DFT results

B2 RuGa (Pm-3m) was studied in LDA, where its compression modulus equals 246 GPa.
Within PBE+D3(BJ), Ga3AlSb4 (Cm, no. 8) (Cm order with 46% unlike pairs) is found to have a calculated band-gap energy of 0.3 eV.
Within MACE-MPA-0 (machine-learned potential), β-germanium nitride is found to have a mean atomic volume of 13 A^3/atom.
Within WC, In2ScAlN4 (Cm, no. 8) (-2% uniaxial strain along [100]) is found to have a conduction-band effective mass of 0.19 m_0.
Within MACE-MPA-0 (machine-learned potential), SnSi2O6 (C2, no. 5) (+2% uniaxial strain along [001], other dimensions held) is found to have a strain energy of 1.422 meV/atom and an axial stress under uniaxial loading (tensile positive) of 1.519 GPa.
Within PBE, InBNAs (R3m, no. 160) is found to have a DOS within ~0.2 eV of EF of 0.036 states/eV per atom.
DyNbS4 (I-4m2, no. 119) (at 1 GPa) was studied in PBEsol, where its spin polarisation near the Fermi level equals -92.67 % and its maximum spin magnetic moment on a single atom equals 4.785 Bohr magnetons.
Ge7C (P3m1, no. 156) was studied in PBE, where its elastic constant C44 equals 42.51 GPa.
Fe3Ni3C2 (C2, no. 5) (-3% uniaxial strain along [001]) was studied in PET-OMat-S (machine-learned potential), where its strain energy equals 5.257 meV/atom and its axial stress under uniaxial loading (tensile positive) equals -5.599 GPa.
Within PET-OMat-S+D3(BJ) (machine-learned potential), InBPSb (R3m, no. 160) is found to have a lowest ω_opt(Γ) (< 0 if imaginary) of 69.13 cm-1.
Within PET-OMat-S (machine-learned potential), HgCd5Se2Te4 (P3m1, no. 156) is found to have an elastic constant C44 of 11.77 GPa, a polycrystalline Poisson's ratio ν (Hill average) of 0.336, a longitudinal wave speed cL in a polycrystal of 3.071 km s⁻¹, a shear sound speed (polycrystalline) of 1.526 km s⁻¹ and a θD from the mean sound velocity of 156.9 K.
Within PET-OMat-S (machine-learned potential), NbCoCu (Imma) is found to have a mean atomic volume of 13 A^3/atom.
Within PBE, RhAl2 (P4/mmm, no. 123) is found to have a ρ_calc of 5.110 g/cm3, a mean nearest-neighbour distance of 2.552 Å, a lattice parameter a of 4.265 Å, a c-axis lattice parameter of 2.803 Å and a mean distance d_avg of the 10 nearest atoms from the Rh site of 2.602 Å.
Within PBEsol, MnCoNi2 (Pmmm, no. 47) (+1.5% biaxial strain in the (010) plane, other dimensions held) is found to have a DOS within ~0.4 eV of EF of 1.274 states/eV per atom, a maximum spin magnetic moment on a single atom of 2.974 Bohr magnetons and an avg. in-plane stress (+ = tension) of 5.862 GPa.
A 2D sheet of MoReS4 (+1.5% biaxial strain in its plane) was studied in r2SCAN+SOC, where its vacuum work function equals 4.5 eV.
Within PBEsol, MgGeN2 (magnesium germanium nitride) (P21/c, no. 14) (-1% biaxial strain in the (010) plane) is found to have a conduction-band effective mass of 0.25 m_0.
Within r2SCAN+D3(BJ), NbBr4 (niobium tetrabromide) (C2/m, no. 12) (+3% biaxial strain in the (100) plane) is found to have a strain energy of 6.613 meV/atom and an avg. in-plane stress (+ = tension) of 1.221 GPa.
Within r²SCAN, BaAu2Se2 (I4/mmm) is found to have a mean atomic volume of 25 A^3/atom.
Within PBEsol, Y3Sc2InN6 (P3m1, no. 156) is found to have an elastic constant C33 of 354.9 GPa, an elastic constant C44 of 107.9 GPa, a polycrystalline Poisson's ratio ν (Hill average) of 0.236, a longitudinal wave speed cL in a polycrystal of 7.567 km s⁻¹, a shear sound speed (polycrystalline) of 4.450 km s⁻¹ and a θD from the mean sound velocity of 625.4 K.
Within LDA, rock-salt SrO (Fm-3m) is found to have a hole effective mass mh* harmonically averaged over directions of 0.823 m_0.
Fe2Co3Ni3 (P4mm, no. 99) (+1% uniaxial strain along [001], other dimensions held) was studied in PBEsol, where its magnetization M equals 1.5 μB per atom.
gamma′-TaCo3 was studied in SevenNet-0 (machine-learned potential) (remark: without LO-TO splitting), where its maximum zone-center phonon frequency (no LO-TO splitting) equals 201 cm-1.
Within MACE-MPA-0 (machine-learned potential), RuMoP (P-62m, no. 189) (remark: doubtful: it relaxed to a cell whose proportions differ from the given one's by over 8%) is found to have an E_f of -0.3 eV per atom.
Sr2TiRuO6 (P4/mmm, no. 123) was studied in PBEsol (remark: doubtful), where its spin polarisation near the Fermi level equals 18.54 % and its maximum spin magnetic moment on a single atom equals 0.343 Bohr magnetons.